Simulation summary

r2SCAN molecular dynamics run on free-standing SLG, one impact of a neutral 25 eV Ar atom, normal incidence, aimed 0.1 Å from the center of the widest gap in the top layer, impact parameters 1.32 and 1.36 Å to two top-layer C atoms, slab temperature 0 K, depth measured from the topmost host atom (negative above it) (remark: one trajectory, not a mean) finished: kinetic energy of the projectile (at 71.4 fs) = 1.73 eV
r2SCAN molecular dynamics run on Cl/Si(100) at a coverage of 10.2 atoms/nm² (starting from the clean p(2×2) buckled-dimer surface), one impact of a neutral 15 eV Ar atom, incident along the surface normal, impact point 0.1 Å from the centre of the widest gap among the topmost atoms, path 0.29 Å from Cl at 1.1 Å below the top and 0.60 Å from Si at 3.0 Å below the top, substrate at 0 K, depths relative to the highest host atom, positive downward (remark: one trajectory, not a mean) finished: kinetic energy of the projectile (at 1.3 fs) = 15.01 eV, kinetic energy of the projectile (at 8.9 fs) = 14.93 eV, kinetic energy of the projectile (at 16.7 fs) = 13.91 eV, kinetic energy of the projectile (at 25.2 fs) = 7.82 eV, kinetic energy of the projectile (at 29.7 fs) = 3.25 eV, kinetic energy of the projectile (at 53.5 fs) = 0.62 eV
r2SCAN molecular dynamics run on α-quartz SiO2(0001) with 9.7 geminal silanols per nm², after adding 2.8 HCl per nm², one impact of a neutral 25 eV Ar atom, incident along the normal, on a line that passes 1.88 Å from Cl 2.1 Å above the top and 0.48 Å from H 0.6 Å above the top, slab at 0 K, at the moment of the greatest force on the projectile (remark: the total energy wasn't well conserved; one trajectory, not a mean) finished: kinetic energy of the projectile = 10.87 eV
r2SCAN molecular dynamics run on β-Si3N4(0001) with 6.0 F and 6.0 NH per nm², one impact of a neutral 50 eV Ar atom, incident along the normal, aimed at a point 0.1 Å from the highest Si atom, on a line that passes 0.93 Å from F 1.1 Å above the top and 0.10 Å from Si 0.1 Å below the top, slab at 0 K, depths below the host's highest atom, negative above it (remark: one trajectory, not a mean) finished: kinetic energy of the projectile (at 0.8 fs) = 50.01 eV, kinetic energy of the projectile (at 5 fs) = 49.87 eV, kinetic energy of the projectile (at 9.2 fs) = 48.28 eV, kinetic energy of the projectile (at 13.6 fs) = 39.57 eV, kinetic energy of the projectile (at 18.7 fs) = 26.55 eV, kinetic energy of the projectile (at 25 fs) = 11.52 eV
r2SCAN molecular dynamics run on bare Mo(110) surface, one impact of a neutral 5 eV Cl atom, incidence: normal, impact parameters: 0.87 Å (first-layer Mo) and 0.84 Å (Mo, 2.1 Å deep), slab temperature: 0 K, depth origin: topmost host atom, positive downward (remark: one trajectory, not a mean) finished: kinetic energy of the projectile (at 72.8 fs) = 4.47 eV, kinetic energy of the projectile (at 177 fs) = 3.32 eV, kinetic energy of the projectile (at 299.5 fs) = 2.22 eV, kinetic energy of the projectile (at 415.9 fs) = 1.38 eV, kinetic energy of the projectile (at 612.8 fs) = 0.38 eV
r2SCAN molecular dynamics run on bare Ru(0001) surface, one impact of a neutral 25 eV H atom, incidence: normal, impact parameters: 0.77 Å (first-layer Ru) and 1.30 Å (Ru, 2.0 Å deep), slab temperature: 0 K, depth origin: topmost host atom, positive downward (remark: one trajectory, not a mean; leaves out the loss to the electrons, which may be larger) finished: kinetic energy of the projectile (at 0.1 fs) = 25.47 eV, kinetic energy of the projectile (at 1 fs) = 26.67 eV, kinetic energy of the projectile (at 1.9 fs) = 27.56 eV, kinetic energy of the projectile (at 2.8 fs) = 23.24 eV, kinetic energy of the projectile (at 3.8 fs) = 19.21 eV, kinetic energy of the projectile (at 4.8 fs) = 25.92 eV
r2SCAN molecular dynamics run on bare W(100) surface, one impact of a neutral 25 eV He atom, incidence: normal, impact parameters: 0.93 Å (first-layer W) and 1.44 Å (W, 1.5 Å deep), slab temperature: 0 K, depth origin: topmost host atom, positive downward (remark: one trajectory, not a mean) finished: kinetic energy of the projectile (at 415.6 fs) = 0.32 eV
r2SCAN molecular dynamics run on amorphous Al₂O₃ with fluorine, reconstructed, one impact of a neutral 50 eV Ar atom, at normal incidence, aiming point 0.1 Å from the highest-lying atom (F), impact line 0.07 Å from F 1.3 Å higher than the top and 0.98 Å from Al at the top, slab temperature 0 K, depths taken below the host's highest atom, negative above it (remark: one trajectory, not a mean; a learned potential made the glass) finished: kinetic energy of the projectile (at 0.8 fs) = 50.01 eV, kinetic energy of the projectile (at 5 fs) = 49.85 eV, kinetic energy of the projectile (at 9.2 fs) = 47.76 eV, kinetic energy of the projectile (at 14.3 fs) = 30.21 eV, kinetic energy of the projectile (at 16.2 fs) = 20.84 eV, kinetic energy of the projectile (at 22.5 fs) = 4.25 eV